Computed values

DD-r²SCAN gives the oxygen–aluminum complex (O_C–Al_Si) in 4H-SiC in P6_3mc (in its lowest form at each charge) (remark: not checked against measurements) a relaxation volume in charge state +1 with the Fermi level at the valence band maximum of 0.9 Å3, an Ω_rel for q = +1 with E_F at the conduction-band minimum of 1.4 Å3, a slope of defect formation energy vs. (001) biaxial tensile strain, charge state +1, Fermi level at VBM of -69 meV/% and a formation energy change per unit tensile strain under [100] uniaxial stress, q = +1, E_F at the valence band maximum of -28 meV/%.